First-principles data

We ran r2SCAN on RbCrVS3 (P21/m) and found that its c-axis hole mass mh,c is 0.85 m_0 and its hole effective mass along b is 2.0 m_0.

When KSr2MnBr8 (P2/m) is calculated with r2SCAN+U+rVV10, the hole effective mass at 16° from [101] is 3.2 m_0 and the hole effective mass at 10° from [10−1] is 22 m_0.

When RbGdTe2 (R-3m) is calculated with r2SCAN+rVV10, the ab-plane hole mass is 0.44 m_0 and the c-axis hole mass mh,c is 2.8 m_0.

We ran r2SCAN on ZnMnSeS (R3m) and found that its ab-plane hole mass is 0.62 m_0 and its c-axis hole mass mh,c is 5.4 m_0.

When alpha-B (R-3m) is calculated with r2SCAN, the ab-plane hole mass is 0.20 m_0 and the c-axis hole mass mh,c is 2.2 m_0. In the lab, B (β-rhombohedral, R-3m) shows a hole mass of 1.8 m_e.

When NaAcCoO4 (P21/m) is calculated with r2SCAN+U, the hole effective mass along b is 18 m_0 and the valence-band hole effective mass at an angle of 2° to c is 19 m_0.

We ran r2SCAN+U+rVV10 on SnVBr4 (P2/m) and found that its hole eff. mass (19° from ab-plane normal) is 1.2 m_0, its valence-band hole effective mass at an angle of 19° to a is 2.8 m_0 and its hole effective mass along b is 4.3 m_0.

We ran r2SCAN on aragonite-type EuCO3 and found that its hole effective mass along b is 27 m_0 and its c-axis hole mass mh,c is 28 m_0.

We ran r2SCAN on Pb2CoPuO8 (P2/m) and found that its c-axis hole mass mh,c is 3.4 m_0 and its hole effective mass along b is 3.4 m_0.

We ran r2SCAN+rVV10 on Ba4SrTe5 (I4/mmm) and found that its ab-plane hole mass is 0.66 m_0 and its c-axis hole mass mh,c is 0.72 m_0.

We ran r2SCAN+rVV10 on SO2F2 (P41212) and found that its c-axis hole mass mh,c is 27 m_0.

We ran r2SCAN on Li2MnN2 (P-3m1) and found that its ab-plane hole mass is 0.90 m_0 and its c-axis hole mass mh,c is 7.3 m_0.